formula & functional & remark & activation barrier from the adsorbed reactant [eV] \\
\hline
the reaction CH2CCCHCH2CHC* → CCHCH2CHC* + CH2C* on Ir(111) & rev-vdW-DF2 & this method missed its lab check & 0.80 \\